First-principles data

TASK predicts that interstitial H near the interface of monoclinic ZrO2(001) on amorphous SiO2 (0.7 Å into the amorphous SiO2 from interface 1, bonded to 1 O at charge +1, bonded to 1 Si at charge -1) (remark: one site in one model; shallow levels aren't counted; its depth differs with its charge) has a stable charge state with the Fermi level at the VBM of monoclinic ZrO2 of 1 e and a stable charge with the Fermi level at the CBM of monoclinic ZrO2 of -1 e.